Q: What does HSE give for a (10-10) slab of Al3CoNb2 (space group No. 194) (4.4 Å thick film) (remark: doubtful: it includes the strain energy of another functional's geometry)?
A: The surface energy is 1.97 J/m2.

Q: What does vdW-DF give for a (110) slab of Rh5ZrSc4 (space group No. 123) (9.0 Å thick film) (remark: doubtful: it includes the strain energy of another functional's geometry)?
A: The surface energy is 1.54 J/m2.

Task: estimate the MACE-MPA-0 (machine-learned potential) result for a (101) slab of alpha-cristobalite GeO2 (space group No. 92) (8.2 Å thick film).
Answer: surface energy 0.61 J/m2

Task: estimate the PET-OMAD-S (machine-learned potential) result for a (111) slab of L12 Rh3Ta (space group No. 221) (4.4 Å thick film).
Answer: surface energy 2.25 J/m2

Task: estimate the HSE result for a (10-10) slab of CdPb2STe2 (space group No. 164) (11.3 Å thick film).
Answer: surface energy 0.31 J/m2

Task: estimate the HSE result for a (11-20) slab of Hf6NO (space group No. 148) (11.0 Å thick film) (remark: doubtful: it includes the strain energy of another functional's geometry).
Answer: surface energy 2.69 J/m2

Task: estimate the r²SCAN result for a (100) slab of ZnSr2PAs (space group No. 11) (14.1 Å thick film).
Answer: surface energy 0.42 J/m2

Q: What does HSE give for the (010) surface of CaLa2Pt2PdSn3 (space group Amm2) (13.1 Å film) (remark: doubtful: it includes the strain energy of another functional's geometry)?
A: The surface energy is 1.12 J/m2.

Q: What does r²SCAN give for a (100) slab of Pt4La4Sr (space group No. 87) (19.1 Å thick film)?
A: The surface energy is 0.72 J/m2.

Task: estimate the PET-OMat-S (machine-learned potential) result for a (101) slab of GaNb4Sb2 (space group No. 140) (6.7 Å thick film).
Answer: surface energy 1.54 J/m2

Task: estimate the HSE result for the (001) surface of TaCuGe (space group Pnma) (11.1 Å film) (remark: doubtful: it includes the strain energy of another functional's geometry).
Answer: surface energy 2.11 J/m2

Task: estimate the HSE result for a (11-20) slab of CoRuTa2Si2 (space group No. 166) (5.9 Å thick film) (remark: doubtful: it includes the strain energy of another functional's geometry).
Answer: surface energy 2.15 J/m2

Q: What does GGA-PBEsol give for the (11-20) surface of MgPbSSe (space group P-6m2) (9.9 Å film)?
A: The surface energy is 0.49 J/m2.

Q: What does PET-MAD-S 1.6 (machine-learned potential) give for a (11-20) slab of AlBAs2 (space group No. 160) (7.3 Å thick film)?
A: The surface energy is 0.70 J/m2.

Task: estimate the PET-OMAD-S (machine-learned potential) result for a (11-20) slab of ordered In0.8Ga0.2As (space group No. 160) (8.5 Å thick film).
Answer: surface energy 0.51 J/m2

Q: What does SevenNet-0 (machine-learned potential) give for a (101) slab of PtTe (space group No. 131) (3.4 Å thick film)?
A: The surface energy is 0.56 J/m2.